DFT results

Formula; System; Functional; Remark; log10(equilibrium coverage) of the molecularly adsorbed species at 250 °C, as a fraction of sites and with reactions neglected
methylated amorphous SiO2 (a model of SiOCH), with 2.8 Si-CH3 and 1.4 OH per nm², carrying the product of O-H* + Mo(NMe2)4 → O-Mo(NMe2)3* + HNMe2; H2 adsorbed, 1.45 nm² cell, gas at 10 Pa; transition-state theory on optB88-vdW//r2SCAN+rVV10; "not checked against measurements; a bond of the adsorbed molecule is much longer than in the gas; one patch of a glass that a learned potential made; the slab may have a lower form"; -9.7
clean (100) surface of TiN; "Mo(CO)6 adsorbed on a full inhibitor layer of N,N-dimethylaniline (bound by PhNMe2 → C8H10N* + ½ H2; 2.2 per nm²), surface cell area 1.78 nm², p = 10 Pa"; transition-state theory on rev-vdW-DF2//r2SCAN+rVV10; "not checked against measurements; with estimated vibrations"; -9.5
amorphous HfO2 film surface with an areal OH density of 6.7/nm²; octylphosphonic acid adsorbed, surface cell area 2.39 nm², p = 10 Pa; transition-state theory on r2SCAN+rVV10; "not checked against measurements; one patch of a glass that a learned potential made"; 0.0
(2×1)-O/W(110) with 1/2 ML of O at 3-fold sites; "bis(ethylcyclopentadienyl)ruthenium adsorbed on a full inhibitor layer of (dimethylamino)trimethylsilane (bound by SiMe3(NMe2) → SiC3H9* + C2H6N*; 1.2 per nm²), less one molecule per cell,, surface cell area 1.70 nm², p = 10 Pa"; transition-state theory on optB88-vdW//r2SCAN+rVV10; "not checked against measurements; with estimated vibrations"; -2.4
clean ruthenium (0001) surface; "H2O adsorbed on a full inhibitor layer of benzenethiol (bound by PhSH → C6H5S* + ½ H2; 1.9 per nm²), surface cell area 1.57 nm², p = 10 Pa"; transition-state theory on rev-vdW-DF2//r2SCAN+rVV10; r2SCAN+rVV10 missed its lab check on layers' densities and losses; -7.5
clean copper (111) surface; bis(N,N'-diisopropylacetamidinato)cobalt adsorbed, surface cell area 1.48 nm², p = 10 Pa; transition-state theory on rev-vdW-DF2//r2SCAN+rVV10; "this method missed its lab check on desorption; a lower, reacted state exists; the adsorbed molecule has a nearly broken bond"; -4.1